* reaction of [Hg(H2O)6]²⁺ with SO4²⁻ in water to give [Hg(SO4)(H2O)5] and H2O, ligand, in any protonation state: sulfate: ωB97M-V/SMD//B3LYP-D4 with 12 explicit outer waters plus a DLPNO-CCSD(T) correction found without them (remark: the same calculation in ωB97M-V/SMD missed its lab check; the method's mean absolute error on like measurements is 2.3 log units) log10 of the association constant at 25 °C 4.2
* ligand exchange in water ([Au(H2O)2]⁺ + CH2N5⁻ ⇄ [Au(CH2N5)(H2O)] + H2O), ligand, in any protonation state: 5-aminotetrazolate: PBE0-D3(BJ)/SMD//B3LYP-D4 with no outer waters (remark: the same calculation in ωB97M-V/SMD missed its lab check; the method's mean absolute error on like measurements is 8.8 log units) log10 of the association constant at 25 °C 18.1